Compound; Space group; Method; Average DOS within approximately ±0.2 eV of the Fermi level [states/eV per atom]
Ru2As3N; No. 6; GGA-PBEsol; 0.178